Simulation summary

According to r2SCAN+rVV10, Tl2ZnSiTe4 in I-42m has an average volume per atom of 30.2 Å^3/atom.